Calculated properties

| Formula | Space group | System | Theory | Remark | Result | experimental value |
|---|---|---|---|---|---|---|
| ordered In₀.₄Al₀.₆As | R3m | (11-20) surface, d_slab = 4.1 Å | DFT (PBEsol) | - | γ_surf 0.55 J m⁻² | - |
| Al₂CTe | R3m | (11-20) surface, d_slab = 5.4 Å | PBE+D3(BJ) | doubtful: it includes the strain energy of another functional's geometry | γ_surf 0.94 J m⁻² | - |
| ZrTaC₂ | R-3m | neutral missing Ta atom, 28-atom host supercell, chemical potentials taken from the elemental phases | MACE-MPA-0 (machine-learned potential) | - | defect formation energy 6.16 eV | - |
| ordered GaP₀.₄As₀.₆ | Cm | neutral missing As atom (site 1 of 2), 30-atom simulation cell | DFT-LDA | doubtful: the moment doesn't fit the electron count, so bands are partly filled on this k-mesh | M_tot per cell 0.705 μB; largest atomic spin magnetic moment 0.087 μB | - |
| AlB2-type CaGa2 | P6/mmm | (11-20) surface, 6.5 Å film | DFT (r2SCAN) | - | vacuum work function 4.00 eV | - |
| ZrGeTe | P4/nmm | (100) surface, d_slab = 7.8 Å | DFT-LDA | doubtful | vacuum work function 4.55 eV | - |
| Ru₂P | Fm-3m | (111) surface, d_slab = 9.5 Å | DFT (r2SCAN) | - | vacuum work function 4.78 eV | - |
| ordered Ga₀.₅Al₀.₅N | P4/mmm | (110) surface, d_slab = 4.1 Å | HSE06@PBE | - | calculated band gap Eg 2.13 eV | - |
| ZrSe₃ | P2₁/m | - | DFT (PBE) | - | N(E) within ~0.2 eV of EF 0.101 states/eV per atom | - |
| Sr2GaSbO6 | I4/m | (100) surface, 11.0 Å film | DFT (r2SCAN) | - | ⟨dNN⟩ 2.032 angstrom; slab thickness between the outermost nuclei 10.53 angstrom; shortest interatomic distance 1.797 angstrom | - |
| ZnMn2S4 | Fd-3m | - | DFT (PBEsol) | - | calculated band gap Eg 0.00 eV | - |
| InAg₃O₂ | R-3m | Ni incorporated on the In sublattice, substitution level 1/4 | DFT-LDA | - | N(E) within ~0.4 eV of EF 0.245 states/eV per atom; degree of spin polarisation around EF -53.94 %; M_tot per cell 0.667 μB; largest atomic spin magnetic moment 0.600 μB | - |
| K₃P | P6₃/mmc | neutral missing P atom, 24-atom simulation cell | DFT (PBEsol) | doubtful | M_tot per cell 0.222 μB; largest atomic spin magnetic moment 0.005 μB | - |
| LiAlS₂ | P3m1 | Pb incorporated on the Al sublattice, substitution level 1/9 | DFT (PBEsol) | - | avg. dopant–NN distance (4 neighbors) 2.881 angstrom; relative variation of the volume per atom 3.170 % | - |
| AgTaS₃ | Cmcm | (110) surface, d_slab = 9.9 Å | rev-vdW-DF2 | doubtful: it includes the strain energy of another functional's geometry | γ_surf 1.06 J m⁻² | - |
| ordered In₀.₆Ga₀.₄As | Cm | neutral In on the As site (site 5 of 5), 30-atom host supercell, chemical potentials taken from the elemental phases | DFT (r2SCAN) | - | defect formation energy 2.11 eV | - |
| FeB-type YNi | - | (010) surface, d_slab = 4.1 Å | DFT (r2SCAN) | doubtful: it includes the strain energy of another functional's geometry | γ_surf 1.31 J m⁻² | - |
| lonsdaleite (C) | - | (10-10) surface, slab thickness 10.8 Å, H-passivated | HSEsol | - | E_vac − E_CBM 0.84 eV | - |
| In2GaAlN4 | P3m1 | (11-20) surface, 6.7 Å film | PBE0@PBE | - | calculated band gap Eg 2.58 eV | - |
| GaAl₅SbAs₅ | Pm | - | SevenNet-l3i5 (machine-learned potential) | - | Voigt–Reuss–Hill shear modulus 29.06 GPa; modulus of elasticity (Hill average) 75.15 GPa; highest Γ-point phonon frequency of the simulation cell 353.8 cm^-1; alloy formation enthalpy from the Pm parent compounds GaAl₅Sb₆ and GaAl₅As₆ 20.41 meV/atom; polycrystalline Poisson's ratio ν (Hill average) 0.293; empirical-model Hv 4.388 GPa | - |
| Bi₂Te₂Se | R-3m | 2D form, 2L | MS2 | - | calculated band gap Eg 0.53 eV | bulk Bi2Te2Se (R-3m): band gap = 0.29 eV (maximum of Bi2Te3-Bi2Se3 alloy series, near this composition) |
| InAlGa2O6 | R3 | - | DFT (PBEsol) | - | E_form -2.11 eV atom⁻¹ | - |
| ε-InSe | - | 2D form, 1L | PBE+D3(BJ) | - | me* 0.18 m_e | - |
| ScAlTaVO₈ | I-4 | - | PET-OMAD-S+D3(BJ) (machine-learned potential) | doubtful: the cell and its end members may not have kept one structure | alloy formation enthalpy from the I-4 parent compounds Sc₂TaVO₈ and Al₂TaVO₈ 62.45 meV/atom | - |